First-principles data

Y2Pd12BiSb (space group I4/mmm) by DFT (PBEsol) -> E_f -0.58 eV/atom
rhombohedral Ti3Te4 (space group R-3) by PET-OMat-S (machine-learned potential) -> E_f -0.68 eV/atom
rhombohedral BaPdCl6 (space group R-3m) by rev-vdW-DF2 -> E_f -1.36 eV/atom
Pt2Cu2Zn (space group R-3m) by r²SCAN+rVV10 -> E_f -0.11 eV/atom
cubic KFeO3 (space group Pm-3m) by LAK -> E_f -1.39 eV/atom
Ta2MoSe4Te2 (space group P3m1) by PET-OMat-S (machine-learned potential) (remark: doubtful: it includes the strain energy of another functional's geometry) -> E_f -0.63 eV/atom
tetragonal BaRuAs (space group P4/nmm) by rVV10 -> E_f -0.59 eV/atom
PuTe (space group Pm-3m) by SevenNet-0 (machine-learned potential) -> E_f -1.22 eV/atom
tetragonal SrMnCdP (space group P4/nmm) by HSE06 hybrid DFT -> E_f -0.59 eV/atom
KYIn2I6 (space group R3) by r²SCAN-L (remark: doubtful: it includes the strain energy of another functional's geometry) -> E_f -1.30 eV/atom
ErRu2GeC (space group Cmcm) by PET-OMat-S (machine-learned potential) -> E_f -0.48 eV/atom
orthorhombic Zr2B3 (space group Cmcm) by PET-MAD-S 1.6 (machine-learned potential) -> E_f -0.98 eV/atom
rhombohedral ZnRhF6 (space group R-3) by DFT (PBEsol) -> E_f -1.79 eV/atom
tetragonal Ga5P2As3 (space group I-4m2) by DFT (PBEsol) -> E_f -0.34 eV/atom
trigonal Li2Ta2Se3S (space group P3m1) by DFT (PBEsol) -> E_f -1.13 eV/atom
monoclinic Mo3WO12 (space group Cm) by vdW-DF-cx (remark: doubtful: it includes the strain energy of another functional's geometry) -> E_f -2.17 eV/atom